Simulation summary

With r²SCAN, we obtain for RhHgF6 (space group #148) a largest spin moment on one atom of 0.643 μB.